First-principles data

* Ba8P5H (space group I-4): r²SCAN+rVV10 basal-plane hole effective mass 1.9 m0, hole effective mass along the c axis 1.6 m0
* SnBa3TeS4 (space group #63): hybrid DFT (HSE06) computed direct gap Eg^dir 2.79 eV, computed fundamental gap including spin–orbit effects 2.60 eV, computed lowest direct bandgap including spin-orbit interaction 2.64 eV
* Zr3Ti (space group Cmcm): DFT (r2SCAN) mean Bader basin volume V_Bader of Zr 23.4 Å³, mean Bader basin volume V_Bader of Ti 17.9 Å³
* Mg5Sn2 (space group Ibam): DFT (r2SCAN) ⟨q_Bader⟩(Mg) 1.35 e, ⟨q_Bader⟩(Sn) -3.37 e
* Ag5PO4Se (space group #129): DFT (r2SCAN) r2SCAN gap without SOC 0.62 eV
* Ca3Rh2Sb3 (calcium rhodium antimonide) (space group #63): DFT (r2SCAN) ε″ (interband, 3 eV) 9.6, ε″ (interband, 5 eV) 7.2
* TlScGa2Br6 (thallium scandium gallium bromide) (space group #146): r²SCAN+rVV10 E_form -1.13 eV atom⁻¹
* RbLiHfSe3 (rubidium lithium hafnium selenide) (space group #63): r²SCAN+rVV10 computed lowest direct bandgap including spin-orbit interaction 1.42 eV